Calculated properties

According to r2SCAN+rVV10 with HSE06 band edges, Si on Al's site in Cs3Al2Sb3 [P21/m] (in the growth that favours it most) has a formation energy with Fermi level in mid gap of 0.79 eV.
At the HSE06 level, the (20-1) monoclinic SrTi(PO4)2 surface [#15] (terminated by a half layer of SrO2, with 2 O beneath, from the bulk band edges) shows an electron affinity of 4.39 eV.
According to r2SCAN with HSE06 band edges, Co vacancy in CoPSe [Pbca] (remark: further charges may be stable) has a transition level above valence band (0/-1) of 0.77 eV and a transition level below conduction band (0/-1) of 0.70 eV.
At the HSE06 level, a Sc atom occupying a Si lattice site complexed with a vacant Si site in 4H-silicon carbide (remark: Sc_Si–v_Si(0) can rearrange into a lower defect; the host may rearrange around Sc_Si–v_Si(0); Sc_Si–v_Si can rearrange into a lower defect; shallow levels aren't counted) shows a highest stable charge of 0 e.
According to r2SCAN with HSE06 band edges, N on O's site in Bi2Pt2O7 [Fd-3m] (site 48f at 0.42 0.12 0.12) has a unpaired electrons (charge 0) of 1 and a unpaired electrons (charge -1) of 0.00.
According to r2SCAN, the (100) surface of Ba2SrWO6 [I4/m] (ending in O over O and Ba2SrWO2, from the bulk band edges) has an electron affinity of 2.46 eV.
At the r2SCAN with HSE06 band edges level, a Si atom occupying an Al lattice site in monoclinic GaAl2P3 [#9] (site 4a at 0.5 0.08 0.5) shows a transition level above valence band (+1/0) of 2.24 eV and a transition level below conduction band (+1/0) of 0.05 eV.
According to HSE06, monoclinic lutetium thiophosphate [#14] has a calculated layer band gap of 3.38 eV.
According to r2SCAN, the (110) surface of Ca2MnGaO5 [Ima2] (ending in Mn over CaO and, on the other side, ending in CaO over 2 O) has a mean surface energy of 1.48 J/m² and a mean tensile surface stress averaged over directions of 0.6 N/m.
At the r2SCAN level, the (010) surface of YGe2 [Cmmm] (ending in Ge over Y, Ge and Ge) shows a work function of 4.64 eV.
According to r2SCAN, the (101) tetragonal Ca5Pd2In surface [#140] (terminated by a half layer of Ca, with Ca and Pd beneath) has a surface energy of 0.76 J/m2.
According to r2SCAN with HSE06 band edges, a vacant B site in orthorhombic yttrium metaborate [#72] (site 4b at 0.5 0 0.25, in the growth that favours it most) (remark: further charges may be stable) has a formation energy with Fermi level at valence band top (charge +3) of 3.94 eV, a formation energy with Fermi level at valence band top (charge +2) of 3.87 eV, a formation energy with Fermi level at valence band top (charge +1) of 4.40 eV, a formation energy with Fermi level at valence band top (charge 0) of 5.64 eV, a formation energy with Fermi level at valence band top (charge -1) of 7.30 eV and a formation energy with Fermi level at valence band top (charge -2) of 8.83 eV.
According to r2SCAN, the (001) surface of Ca3MgPd3 [Cmcm] (ending in half a plane of Mg over Pd) has a work function of 3.19 eV.
At the r2SCAN level, rhombohedral In3VO6 [#148] shows a magnetisation of 0.19 T.
According to r2SCAN with HSE06 band edges, a S atom occupying a P lattice site in tetragonal cadmium diphosphide [#98] (in the growth that favours it most) has a formation energy with Fermi level in mid gap of 1.20 eV.
According to r2SCAN, the (001) surface of Fe2CuGe2 [Pmma] (ending in 2 Cu over Fe and, on the other side, ending in Fe over Ge) has a mean surface energy of 1.62 J/m² and a mean tensile surface stress averaged over directions of 0.0 N/m.
According to HSE06, the (001) tetragonal Ba2MnTaO6 surface [#139] (MnTaO4-terminated, with O beneath, from the bulk band edges) has an electron affinity of 3.83 eV.
According to HSE06, a vacant Mg site in tetragonal ordered Mg0.25Hg0.25Cd0.5Se [#121] has a transition level above valence band (+2/0) of 0.60 eV, a transition level below conduction band (+2/0) of 1.00 eV, a transition level above valence band (0/-2) of 1.02 eV and a transition level below conduction band (0/-2) of 0.58 eV.
At the r2SCAN level, the (100) monoclinic Zr2CoP surface [#11] (P-terminated, with Zr beneath) shows a work function of 3.93 eV.
According to r2SCAN+U, the (010) monoclinic Na2MnGeO4 surface [#7] (NaMnO-terminated, with O, O and Ge beneath) has a surface energy of 0.72 J/m2.
At the r2SCAN with HSE06 band edges level, Al on Zn's site in ZnRh2Se4 [Fd-3m] (in the growth that favours it most) shows a formation energy with Fermi level at valence band top (charge +1) of -0.23 eV, a formation energy with Fermi level at valence band top (charge 0) of 0.88 eV and a formation energy with Fermi level at valence band top (charge -1) of 2.33 eV.
At the HSE06 level, the (101) surface of ZnNi9O10 [P-1] (ending in 2 O (out of Ni2O2) over 2 Ni (out of Ni2O2), Ni2O2 and ZnNiO2, from the bulk band edges) shows an ionization energy of 8.09 eV.
According to r2SCAN, a neutral vacant P site in hexagonal PrZn3P3 [#194] (site 2d at 1/3 2/3 0.75, P-rich) has a unrelaxed formation energy of 2.90 eV.
According to r2SCAN, the (001) tetragonal Ta4CoP surface [#124] (terminated by a half layer of CoP, with 4 Ta beneath) has an outer atoms move out from slab middle (Co) of -0.07 Å and an outer atoms move out from slab middle (P) of -0.12 Å.
According to r2SCAN with HSE06 band edges, orthorhombic Ba2Ga6O11 [#58] has a p type limit above valence band of 1.01 eV and a n type limit below conduction band of 0.02 eV.
According to r2SCAN, the (110) surface of GdAl [Cmcm] (ending in half a plane of Gd over half a plane of Gd and Al) has a tensile surface stress averaged over directions of 1.0 N/m.
At the r2SCAN level, a neutral vacant Zn site in rhombohedral indium gallium zinc oxide [#160] (Zn-rich) shows a unrelaxed formation energy of 7.20 eV and a change of net moment of 2 μB.
According to r2SCAN with HSE06 band edges, a F atom occupying an O lattice site in alpha-calcium metasilicate [#15] (site 8f at 0.15 0.15 0.19, in the growth that favours it most) has a formation energy with Fermi level in mid gap of 0.11 eV.
At the r2SCAN+rVV10 level, a self-trapped electron polaron in tetragonal vanadyl phosphate [#85] shows a trapping energy of 0.54 eV, a level below conduction band of 1.24 eV, a distortion energy of 0.70 eV and a hopping barrier of 0.24 eV.
At the r2SCAN+rVV10 level, the (101) orthorhombic Ca3As4 surface [#43] (As-terminated, with As and Ca beneath and, on the other side, As-terminated, with As and 2 Ca beneath) shows a mean surface energy of 0.78 J/m² and a mean tensile surface stress averaged over directions of 0.4 N/m.
At the HSE06 level, a randomly substituted solid solution of MgxZn1−xSiAs2 (x = 0.233) [#122] shows a gaps to the conduction edge at other points (near k = (0.07, 0, 1)) of 1.95 eV and a gaps to the conduction edge at other points (zone-boundary point k = (0.5, 0.5, 0)) of 2.09 eV.
At the HSE06 level, a S atom occupying an O lattice site in wurtzite beryllium oxide [#186] (remark: further charges may be stable) shows a transition level above valence band (0/-2) of 8.99 eV and a transition level below conduction band (0/-2) of 0.59 eV.